Task: estimate the vdW-DF result for Ba4AlInSn2As2 [Pm].
Answer: cell volume per atom 39.4 Å³ per atom

Q: What does PET-OMAD-S (machine-learned potential) give for orthorhombic Mg2InBi [Pmmn]?
A: The cell volume per atom is 24.6 Å³ per atom.

Task: estimate the rev-vdW-DF2 result for ScTaS4 [P2/m].
Answer: cell volume per atom 20.7 Å³ per atom

Q: What does EAM (force field) give for Ag4Cu3 [I4mm] (remark: doubtful: it relaxed to a cell whose proportions differ from the given one's by over 8%)?
A: The cell volume per atom is 14.8 Å³ per atom.

Task: estimate the PBEsol result for monoclinic Ti5Nb [P2/m] (remark: doubtful: it relaxed to a cell whose proportions differ from the given one's by over 8%).
Answer: cell volume per atom 16.8 Å³ per atom

Task: estimate the PBEsol result for orthorhombic Mg2RhIn [Cmcm].
Answer: cell volume per atom 17.4 Å³ per atom

Task: estimate the MACE-MPA-0 (machine-learned potential) result for tetragonal V4Mo4Cr [I4/mmm].
Answer: cell volume per atom 14.4 Å³ per atom

Task: estimate the SOGGA result for triclinic Li2ZnSiSeSTe2 [P1].
Answer: cell volume per atom 23.5 Å³ per atom